{"formula": "gamma-GaSe", "case": "germanium-on-gallium substitution (site 2 of 2), 1 in every 14 substituted", "xc": "r²SCAN+D3(BJ)", "remark": "doubtful: it includes the strain energy of another functional's geometry", "substitution energy [eV]": 2.05}